DFT results

formula; system; method; remark; segregation energy relative to the most stable site in bulk Rh (negative = favourable) [eV]
Ti diffusion along the coincidence interface of Rh(111) with N-terminated TiN(111); matched at 16:13 surface cells, rotated by 13.9°, TiN strained by -0.4% and -0.4%; RPBE; "the same calculation in r2SCAN missed its lab check; an idealized interface"; -1.20